We ran PBEsol on NiAg2Al5 (Pmm2) and found that its formation energy per atom is -0.1 eV/atom. We ran PBE on Cs₇K₅In₂As₆ (Pm) and found that its formation energy per atom is -0.4 eV/atom. When Ge2SnSiO8 (P1) is calculated with PBEsol, the formation energy per atom is -1.9 eV/atom. When Pt2SSe2Te (Pm) is calculated with r2SCAN+rVV10 (remark: doubtful: it includes the strain energy of another functional's geometry), the formation energy per atom is -0.4 eV/atom. We ran PBEsol on Ga₂AlP₃ (I4̄m2) and found that its formation energy per atom is -0.5 eV/atom. When Ga2NAs (R3m) is calculated with PBE+D3(BJ) (remark: doubtful: it includes the strain energy of another functional's geometry), the formation energy per atom is -0.1 eV/atom. We ran MACE-MPA-0 (machine-learned potential) on LaSc₃ (Pm3̄m) and found that its formation energy per atom is 0.1 eV/atom. When GaAl4P3Sb2 (R3m) is calculated with PBEsol, the formation energy per atom is -0.3 eV/atom. We ran SevenNet-l3i5+D3(BJ) (machine-learned potential) on Sn₃S₂Se₄ (P3m1) and found that its formation energy per atom is -0.4 eV/atom. When GeTiO₄ (Cmmm) is calculated with PBEsol, the formation energy per atom is -2.4 eV/atom. When SnSiO4 (C2221) is calculated with r²SCAN (remark: doubtful: it includes the strain energy of another functional's geometry), the formation energy per atom is -2.2 eV/atom. When TaMo2S5Se (Cm) is calculated with optB88-vdW (remark: doubtful: it includes the strain energy of another functional's geometry), the formation energy per atom is -1.1 eV/atom.